Simulation summary

[r2SCAN on rescaled PBEsol geometries] hexagonal cobalt metal (Co) (No. 194), free-standing [2-1-10] nanowire (d = 0.61 nm), 7 atoms/cell, 300 K, I ∥ wire axis (remark: not checked against measurements): ballistic conductance = 5.40 G₀, ballistic conductance per cross-sectional area = 1.39 ×10¹⁵ S/m², ratio to the bulk's ballistic conductance per area = 1.31, ratio to the bulk's conductivity (at the same constant relaxation time) = 1.49, share of the ballistic conductance in the majority spin channel = 56 %
[PBEsol + non-self-consistent spin-orbit coupling on rescaled r2SCAN geometries] IrAl (Pm-3m), free-standing 0.49 nm diameter [110] nanowire, 6 atoms per repeat, as Al3Ir3, 300 K, current along the wire (remark: not checked against measurements; functionals differ widely on its moments; its moments gain little, and may vanish with more k-points; very sensitive to the Fermi level): ballistic conductance = 1.41 G₀, ballistic conductance per cross-sectional area = 0.575 ×10¹⁵ S/m², ratio to the bulk's ballistic conductance per area = 1.87, ratio to the bulk's conductivity (at the same constant relaxation time) = 0.927
[r2SCAN] Ru (P63/mmc), free-standing 0.94 nm diameter [2-1-10] nanowire, 14 atoms per repeat, 300 K, current along the wire (remark: not checked against measurements; magnetic here, unlike the bulk, perhaps spuriously; functionals differ widely on its moments; its moments gain little, and may vanish with more k-points): ballistic conductance = 14.1 G₀, ballistic conductance per cross-sectional area = 1.56 ×10¹⁵ S/m², ratio to the bulk's ballistic conductance per area = 1.07, ratio to the bulk's conductivity (at the same constant relaxation time) = 0.688, share of the ballistic conductance in the majority spin channel = 48 %
[PBEsol on rescaled r2SCAN geometries] NiSi (Pnma), free-standing 1.26 nm diameter [001] nanowire, 58 atoms per repeat, as Ni29Si29, 300 K, current along the wire (remark: not checked against measurements; partly reconstructed from the ideal cut): ballistic conductance (Fermi level shifted by -0.2 eV) = 3.69 G₀, ballistic conductance (Fermi level shifted by -0.1 eV) = 4.55 G₀, ballistic conductance (Fermi level shifted by +0.1 eV) = 5.82 G₀, ballistic conductance (Fermi level shifted by +0.2 eV) = 5.05 G₀
[RPBE on rescaled r2SCAN geometries] cubic titanium(III) nitride (TiN) (No. 225), free-standing [110] nanowire (d = 0.75 nm), longitudinal transport at 300 K, one 14-atom Ti7N7 unit per period (remark: not checked against measurements): ballistic conductance (Fermi level shifted by -0.2 eV) = 3.03 G₀, ballistic conductance (Fermi level shifted by -0.1 eV) = 2.55 G₀, ballistic conductance (Fermi level shifted by +0.1 eV) = 1.93 G₀, ballistic conductance (Fermi level shifted by +0.2 eV) = 3.50 G₀
[PBEsol on rescaled r2SCAN geometries] cubic molybdenum (Mo) (No. 229), free-standing [110] nanowire (d = 1.71 nm), 65 atoms/cell, 300 K, I ∥ wire axis (remark: not checked against measurements; the k-mesh may miscount a channel): ballistic conductance = 13.0 G₀, ballistic conductance per cross-sectional area = 0.447 ×10¹⁵ S/m², ratio to the bulk's ballistic conductance per area = 0.362, ratio to the bulk's conductivity (at the same constant relaxation time) = 0.116
[PBEsol on rescaled r2SCAN geometries] TaAs (I41md), free-standing 0.8 nm diameter [100] nanowire, 10 atoms per repeat, as Ta5As5, 300 K, current along the wire (remark: not checked against measurements): ballistic conductance = 2.04 G₀, ballistic conductance per cross-sectional area = 0.316 ×10¹⁵ S/m², ratio to the bulk's ballistic conductance per area = 7.80, ratio to the bulk's conductivity (at the same constant relaxation time) = 9.34